Computed values

With DFT-HSE06, we obtain for the (101) surface of Ta4W5 (I4/mmm) (9.1 Å film) a vacuum work function of 3.96 eV. Calculations on a film with its surfaces parallel to the (110) planes of WIr (thickness ≈ 8 Å, indexed as {100} in the underlying cubic cell, Pt substituted for the outermost Ir) with DFT-r2SCAN yield a vacuum work function of 4.76 eV. Calculations on a (110)-oriented surface of RhCo2Ni (P4mm, tetragonal) (7.2 Å thick film) with DFT-HSE06 (remark: doubtful: the cells may be in different spin or electronic states, so their differences needn't come from the stated change) yield a vacuum work function of 4.21 eV. With DFT-r2SCAN, we obtain for a (001)-oriented surface of RuAl2 (I4/mmm, tetragonal) (16.8 Å thick film) a vacuum work function of 2.98 eV. With DFT-HSE06, we obtain for the (100) surface of CoVS3 (P21/m) (5.8 Å film) a vacuum work function of 6.14 eV. Calculations on a (110)-oriented surface of Mn2FePtNi2 (P4mm, tetragonal) (5.8 Å thick film) with DFT-HSE06 (remark: doubtful: the run may have ended in a false, metastable or unconverged electronic or spin state) yield a vacuum work function of 4.18 eV. With HSE12s, we obtain for a (010)-oriented surface of BaCu2Ga5 (Immm, orthorhombic) (10.6 Å thick film) a vacuum work function of 4.00 eV. Calculations on the (110) surface of ReGaSi (P4/nmm) (11.2 Å film) with WC yield a vacuum work function of 4.43 eV. Calculations on a (311)-oriented surface of barium hexaboride (Pm-3m, cubic) (6.4 Å thick film) with DFT-r2SCAN yield a vacuum work function of 3.33 eV. In the lab, BaB6 (Pm-3m) shows a work function of 3.45 eV (Richardson work function, thermionic emission). With r²SCAN+rVV10, we obtain for a (11-20)-oriented surface of In2AuCoSb2 (R-3m, rhombohedral) (6.7 Å thick film) a vacuum work function of 4.56 eV. With DFT-r2SCAN, we obtain for a film with its surfaces parallel to the (110) planes of MnPtCuAl (thickness ~11 Å, Cd replacing the outermost Al atoms) a vacuum work function of 4.47 eV. With DFT-PBEsol, we obtain for the (010) surface of Sc5Bi (Cmmm) (20.9 Å film) a vacuum work function of 3.55 eV. Calculations on the (110) surface of TiRuRhAl (F-43m) (10.6 Å film) with DFT-PBEsol yield a vacuum work function of 4.55 eV. Calculations on a (10-10)-oriented surface of Zr3CoNi2Al3 (P-62m, hexagonal) (5.9 Å thick film) with DFT (LDA) yield a vacuum work function of 3.76 eV. With DFT-r2SCAN, we obtain for the (100) surface of alpha-WB (I41/amd) (4.7 Å film) a vacuum work function of 4.55 eV. Calculations on the (110) surface of Y3ScIr4 (P4/mmm) (11.6 Å film) with DFT (LDA) yield a vacuum work function of 3.46 eV. Calculations on the (110) surface of Mn2Sn3O8 (C2/m) (10.5 Å film) with DFT-PBEsol yield a vacuum work function of 5.14 eV. Calculations on a (110)-oriented surface of Pd8Cu (I4/mmm, tetragonal) (17.3 Å thick film) with r²SCAN+SOC yield a vacuum work function of 5.06 eV. With r²SCAN+rVV10, we obtain for the (0001) surface of Au2Sn3 (P63/mmc) (13.1 Å film) a vacuum work function of 4.25 eV. With MS-PBEl, we obtain for the (0001) surface of Pt7Pd2 (P-31m) (13.5 Å film) a vacuum work function of 5.69 eV. With HISS, we obtain for a (110)-oriented surface of Heusler ScCu2Ga (6.5 Å thick film) a vacuum work function of 4.11 eV. Calculations on a (100)-oriented surface of LaCu2GaGe (P4/nmm, tetragonal) (8.4 Å thick film) with DFT-HSE06 yield a vacuum work function of 4.01 eV. Calculations on a (100)-oriented surface of WCo2Pt (I-4m2, tetragonal) (3.7 Å thick film) with DFT (LDA) (remark: doubtful: the result may owe much to the strain of another method's geometry) yield a vacuum work function of 5.22 eV. With r²SCAN+SOC, we obtain for a (010)-oriented surface of Y7Pt2Se2 (Imm2, orthorhombic) (7.5 Å thick film) a vacuum work function of 3.51 eV. Calculations on the (101) surface of Nb5WMo4 (P4/mmm) (12.5 Å film) with DFT-HSE06 yield a vacuum work function of 3.56 eV. Calculations on a (001)-oriented surface of La2NiS (Cmcm, orthorhombic) (4.1 Å thick film) with DFT-PBEsol yield a vacuum work function of 2.61 eV. Calculations on the (110) surface of Ca3Zn2Si4 (C2/m) (7.7 Å film) with HISS yield a vacuum work function of 3.57 eV. With DFT-HSE06, we obtain for a (110)-oriented surface of Ag5Al2 (I4/mmm, tetragonal) (10.8 Å thick film) a vacuum work function of 4.39 eV. With DFT-HSE06, we obtain for the (010) surface of WAlO4 (Cmmm) (13.3 Å film) (remark: doubtful) a vacuum work function of 5.32 eV. With DFT-PBEsol, we obtain for a (10-11)-oriented surface of Au3In3Sn (R-3, rhombohedral) (13.1 Å thick film) a vacuum work function of 4.17 eV. With r²SCAN+rVV10, we obtain for the (110) surface of SrCa2Zn3 (P4/mmm) (10.4 Å film) a vacuum work function of 3.08 eV. With r²SCAN+SOC, we obtain for a (111)-oriented surface of SrTl3 (Pm-3m, cubic) (14.1 Å thick film) a vacuum work function of 3.30 eV.